DFT results

formula & space group & theory & result \\
\hline
YMnPO & P4/nmm & r²SCAN+rVV10 & formation energy -2.24 eV/atom \\
Cs2Al2O(AsO4)2 & P-1 & HSE & calculated least direct gap 5.97 eV; density 3.72 g/cm³; energy above competing phases -44 meV/atom \\
LaNb3O6 & Immm & r²SCAN & centre of the filled O p states -6.20 eV \\
BiMn3F12 & R-3 & GGA-PBE & formation energy -2.41 eV/atom \\